Computed values

[r2SCAN + T-matrix and Boltzmann transport] monoclinic HfO₂, substitutional As impurity at the O site, O_3c site, defect charge +1, As relaxed to an interstitial-like position next to the vacated site, n_def = 1×10²⁰ cm⁻³, without scattering by free carriers, averaged over x, y and z (remark: this method missed its lab check on dopants that give free carriers; the defect's scattering is probably a little low; the host's anharmonic force constants fit less well than usual): phonon thermal conductivity degradation (T = 300 K) = 29 %, additional thermal resistivity at room temperature = 31 m K/kW
[r2SCAN + T-matrix and Boltzmann transport] 3C-CSi, substitutional Er impurity at the Si site, uncharged, spin moment 1 μ_B per defect, 1e20 defects per cm³ (remark: this method missed its lab check; leaves out scattering by the defect's spin or reorientation; may not be converged in the phonon mesh): phonon thermal conductivity degradation (T = 300 K) = 69 %, additional thermal resistivity at room temperature = 4.4 m K/kW